optB88-vdW//rev-vdW-DF2 predicts that the decomposition of chemisorbed or physisorbed Al(CH₃)₂ClF to surface-bound Al(CH₃)₂Cl and F on Al/Rh-terminated RhAl(110) (remark: the same calculation in rev-vdW-DF2 missed its lab check; only an estimate, as no saddle converged) has an ETS − EIS, with the adsorbed reactant as initial state of 1.03 eV.
ωB97M-V without VV10//ωB97X-D3(BJ) predicts that gaseous GeO(OH) (name: hydroxooxogermanium) (remark: not checked against measurements) has a static isotropic electronic polarizability α_iso of 6.40 Å^3.